Computed values

| crystal | symmetry | system | method | remark | result |
|---|---|---|---|---|---|
| Nb1 O5 V1 | P4/nmm | under uniaxial strain of +1.5% in the [100] direction | r2SCAN+rVV10 | - | harmonic mean of the directional hole effective masses 2.153 m_e |
| Cs2 I5 O1 Ta1 | I4mm | - | DFT-PBEsol | - | harmonic mean of the directional hole effective masses 0.725 m_e |
| In4 P4 Se1 Zn1 | R3m | biaxial ε_∥ = +0.8%, (0001) plane | DFT (r2SCAN) | - | harmonic mean of the directional hole effective masses 0.206 m_e; E_strain 1.379 meV atom⁻¹; average in-plane normal stress (+ tensile, − compressive) 1.109 GPa |
| C1 Se2 | P42/mnm | at 3 GPa | DFT (LDA) | doubtful | harmonic mean of the directional hole effective masses 0.585 m_e |
| C22H10Cl4N2 | P-1 | - | r2SCAN+D3(BJ) | doubtful | harmonic mean of the directional hole effective masses 2.904 m_e |
| F4 O2 Te1 Tl2 | I4/m | - | mBJ | - | harmonic mean of the directional hole effective masses 1.321 m_e |
| Pb2 Se1 Sr1 Te2 | Immm | - | DFT-PBEsol | - | harmonic mean of the directional hole effective masses 0.181 m_e; VRH shear modulus G 23.26 GPa; E_VRH 59.41 GPa; Poisson's ratio (Voigt–Reuss–Hill average) 0.277; speed of sound (longitudinal, polycrystalline) 3.259 km/s |
| Bi1 Hf2 K1 O6 | R3 | - | LDA+U | doubtful | harmonic mean of the directional hole effective masses 1.919 m_e |
| AgZn2GaS2Se2 | Cm | - | LMBJ | doubtful | harmonic mean of the directional hole effective masses 0.948 m_e |
| B2 In1 N3 | P63/m | - | rVV10 | - | harmonic mean of the directional hole effective masses 1.767 m_e |
| Ge2 Mg1 O5 Sn2 | Cm | - | DFT (r2SCAN) | doubtful: the cell's symmetry or starting geometry may have kept it from a lower structure | harmonic mean of the directional hole effective masses 1.514 m_e |
| Ba2MgAs2 | Ibam | - | DFT-PBEsol | - | harmonic mean of the directional hole effective masses 0.280 m_e |
| S4 Sn1 Te1 | P2/m | +1.5% [100]/[010] shear strain | N12 | doubtful | harmonic mean of the directional hole effective masses 0.756 m_e |
| α-HgS | - | - | r2SCAN+D3(BJ) | - | harmonic mean of the directional hole effective masses 1.189 m_e |
| PbCuF4 | C2/m | - | DFT-PBEsol | doubtful | harmonic mean of the directional hole effective masses 1.972 m_e |
| CuNCO | Cm | - | DFT-PBEsol | doubtful | harmonic mean of the directional hole effective masses 2.613 m_e |
| C2H12Ga2N2 | P21/c | - | rVV10 | doubtful | harmonic mean of the directional hole effective masses 2.243 m_e |
| Pt2 Se6 Zr1 | C2/m | biaxial ε_∥ = -2.4%, (001) plane | rev-vdW-DF2 | - | harmonic mean of the directional hole effective masses 0.441 m_e; E_strain 6.395 meV atom⁻¹; average in-plane normal stress (+ tensile, − compressive) -1.913 GPa |
| C26H12S8 | P-1 | - | rVV10 | doubtful | harmonic mean of the directional hole effective masses 1.125 m_e |
| Ag2 As4 Cd2 La1 Sc1 | P3m1 | - | DFT-PBEsol | - | harmonic mean of the directional hole effective masses 0.103 m_e |
| Bi2O3 | P-421c | - | MS2 | doubtful | harmonic mean of the directional hole effective masses 2.521 m_e |
| Br1 I2 Na3 | P1 | P1 chemical order, 50% hetero-pairs | PBEsol+D3(BJ) | doubtful | harmonic mean of the directional hole effective masses 1.372 m_e |
| C10H8I2N2Pt | C2/c | at 2 GPa | rev-vdW-DF2 | doubtful | harmonic mean of the directional hole effective masses 2.177 m_e |
| BiSbSe2Te | P3m1 | - | r2SCAN+D3(BJ) | - | harmonic mean of the directional hole effective masses 0.648 m_e; VRH shear modulus G 16.07 GPa; E_VRH 41.40 GPa; elastic constant C11 76.16 GPa; elastic constant C12 24.70 GPa |
| La1 N1 O2 Ti1 | I212121 | biaxial ε_∥ = +3%, (001) plane | DFT-PBEsol | doubtful | harmonic mean of the directional hole effective masses 1.054 m_e |
| Br1 F2 Na1 | R-3m | at 15 GPa | DFT-PBEsol | doubtful | harmonic mean of the directional hole effective masses 0.753 m_e |
| MgCdHg4S6 | Cm | +1.6% uniaxial strain along [100], other dimensions held | DFT-PBEsol | - | harmonic mean of the directional hole effective masses 0.159 m_e; E_strain 1.481 meV atom⁻¹; uniaxial stress σ (positive in tension) 1.299 GPa |
| GeSiCSn | I212121 | +2% uniaxial strain along [010] | DFT (r2SCAN) | - | harmonic mean of the directional hole effective masses 0.452 m_e; E_strain 3.299 meV atom⁻¹; uniaxial stress σ (positive in tension) 3.041 GPa |
| Ba2 O6 Pb1 W1 | C2/m | - | DFT (r2SCAN) | doubtful | harmonic mean of the directional hole effective masses 0.437 m_e |
| 2H-MoTe2 | - | +1.5% (11-20) biaxial strain, out-of-plane dimension fixed | r2SCAN+rVV10 | - | harmonic mean of the directional hole effective masses 1.349 m_e; E_strain 3.308 meV atom⁻¹; average in-plane normal stress (+ tensile, − compressive) 1.321 GPa |
| Cl6 Cs1 K1 Na1 Y1 | F-43m | - | DFT (r2SCAN) | doubtful | harmonic mean of the directional hole effective masses 1.822 m_e |
| Ba1 F1 La1 S2 | P4/nmm | - | DFT-PBEsol | - | harmonic mean of the directional hole effective masses 1.320 m_e |